Calculated properties

Task: estimate the PET-OMat-S (machine-learned potential) result for trigonal Al2CrNb3C2 in P3m1, no. 156.
Answer: lowest optical phonon at the zone centre (negative if imaginary) 83.25 cm⁻¹

Task: estimate the PET-OMAD-S (machine-learned potential) result for ZrTaW in Imma.
Answer: lowest optical phonon at the zone centre (negative if imaginary) 95.71 cm⁻¹

Q: What does DFT-HSE06 give for rhombohedral ordered HfGa0.5Al1.5 in R-3m, no. 166?
A: The lowest optical phonon at the zone centre (negative if imaginary) is 109.0 cm⁻¹.

Q: What does SevenNet-0 (machine-learned potential) give for TiAsO4F in C2/m?
A: The lowest optical phonon at the zone centre (negative if imaginary) is -40.02 cm⁻¹.

Q: What does PET-OMat-S (machine-learned potential) give for rhombohedral AuPdPt2Mg4 in R-3m, no. 166?
A: The lowest optical phonon at the zone centre (negative if imaginary) is 61.88 cm⁻¹.

Q: What does DFT-PBEsol give for triclinic GaLiCl3Br in P1, no. 1?
A: The lowest optical phonon at the zone centre (negative if imaginary) is 40.27 cm⁻¹, the mean electronic relative permittivity is 2.701 and the long-wavelength refractive index (mean over directions) is 1.643.

Task: estimate the DFT (LDA) result for Fe3SnCd2 in P4/mmm (remark: doubtful: it relaxed to a cell whose proportions differ from the given one's by over 8%).
Answer: lowest optical phonon at the zone centre (negative if imaginary) 100.2 cm⁻¹

Q: What does DFT-r2SCAN give for tetragonal Ni4Co4Mn in I4/mmm, no. 139?
A: The lowest optical phonon at the zone centre (negative if imaginary) is 160.2 cm⁻¹.

Task: estimate the GAM result for cubic perovskite BaSiO3.
Answer: lowest optical phonon at the zone centre (negative if imaginary) -328.1 cm⁻¹ and birefringence (extraordinary less ordinary index) 0.000

Task: estimate the EAM (force field) result for Ag5Cu2 in I4/mmm.
Answer: lowest optical phonon at the zone centre (negative if imaginary) 54.15 cm⁻¹

Task: estimate the PET-OMat-S (machine-learned potential) result for tetragonal GaSnNi4Ti2 in P4/mmm, no. 123.
Answer: lowest optical phonon at the zone centre (negative if imaginary) 73.69 cm⁻¹

Q: What does EAM (force field) give for TiTa2Mo5 in I4/mmm?
A: The lowest optical phonon at the zone centre (negative if imaginary) is 93.83 cm⁻¹.

Q: What does DFT-PBEsol give for MgCoMn2B in P4/mmm?
A: The lowest optical phonon at the zone centre (negative if imaginary) is 64.96 cm⁻¹.

Q: What does DFT-PBEsol give for trigonal BiZnBaH in P3m1, no. 156?
A: The lowest optical phonon at the zone centre (negative if imaginary) is 87.16 cm⁻¹.

Task: estimate the DFT-PBEsol result for monoclinic Bi2CdO4 in C2/m, no. 12.
Answer: lowest optical phonon at the zone centre (negative if imaginary) -25.72 cm⁻¹, mean electronic relative permittivity 6.738 and long-wavelength refractive index (mean over directions) 2.596

Q: What does rigid-ion Morse (force field) give for BaSrCr4O8 in P-31m (remark: doubtful: it relaxed to a cell whose proportions differ from the given one's by over 8%)?
A: The lowest optical phonon at the zone centre (negative if imaginary) is 62.10 cm⁻¹.

Task: estimate the DFT-r2SCAN result for La2AsTe in P63/mmc.
Answer: lowest optical phonon at the zone centre (negative if imaginary) 51.54 cm⁻¹

Q: What does PET-OMat-S (machine-learned potential) give for rhombohedral Cd2Ni3Y3N2 in R-3m, no. 166?
A: The lowest optical phonon at the zone centre (negative if imaginary) is -32.74 cm⁻¹.

Task: estimate the PET-OMat-S (machine-learned potential) result for MgMnSe2 in P-4m2.
Answer: lowest optical phonon at the zone centre (negative if imaginary) 67.35 cm⁻¹

Task: estimate the r2SCAN+D4 result for tetragonal RbCsBrI in P4/mmm, no. 123.
Answer: lowest optical phonon at the zone centre (negative if imaginary) 26.11 cm⁻¹

Q: What does rev-vdW-DF2 give for SnGe3Se2Te2 in Pm?
A: The lowest optical phonon at the zone centre (negative if imaginary) is 21.32 cm⁻¹.

Task: estimate the PET-OMat-S (machine-learned potential) result for tetragonal AlNi2Ti3 in P4/mmm, no. 123.
Answer: lowest optical phonon at the zone centre (negative if imaginary) 95.28 cm⁻¹

Q: What does PET-OMAD-S (machine-learned potential) give for tetragonal Al3Ru4Mo in P4/mmm, no. 123?
A: The lowest optical phonon at the zone centre (negative if imaginary) is 147.4 cm⁻¹.

Q: What does DFT-PBEsol give for Ca2LiGa3Al4 in P-4m2?
A: The lowest optical phonon at the zone centre (negative if imaginary) is 69.27 cm⁻¹.